Computed values

When ErHfN2 (I41/amd) is calculated with r2SCAN meta-GGA, the cell volume per atom is 12.6 A^3/atom. We ran r2SCAN+rVV10 on Mg2ZnO3 (P-3m1) and found that its calculated bandgap energy is 3.91 eV.